compound; symmetry; case; functional; remark; E_vac − E_F [eV]
Ti3Ir2Pt; -; (101)-oriented slab, approximately 11 Å in thickness, {301}-oriented with respect to the parent tetragonal axes; vdW-DF2; -; 4.58
monoclinic AgSeO3; P21/m; 2D form, 1 ML; DFT (LDA); -; 6.19
hexagonal RuIr3(10-11) slab; P63/mmc; film thickness 9.6 Å; DFT (LDA); -; 5.22
hexagonal Mg3Y3Ir2Au(10-10) slab; P-62m; film thickness 6.4 Å; optB88-vdW; -; 3.36
Sc3RhCu2; P-3m1; (10-10) surface, 11.8 Å film; DFT-r2SCAN; -; 3.37
orthorhombic BaPtAl2(001) slab; Cmcm; film thickness 3.7 Å; DFT-r2SCAN; -; 3.26
monoclinic Ti2W2C3(001) slab; C2/m; film thickness 15.4 Å; DFT-PBEsol; -; 4.12
Ta2NbAsP2; Amm2; (010) surface, 14.9 Å film; DFT-PBEsol; -; 4.20
IrCoCuAl; -; (110) film, about 8 Å thick, with Ru for the outermost Al; DFT (LDA); -; 5.42
tetragonal In4SnTe5(001) slab; I4/mmm; film thickness 15.5 Å; DFT-r2SCAN; doubtful; 4.50
orthorhombic InGaAs2(010) slab; Amm2; film thickness 8.2 Å; DFT-HSE06; -; 4.48
hexagonal Mg3Pd(11-20) slab; P63/mmc; film thickness 9.2 Å; r²SCAN+SOC; -; 3.87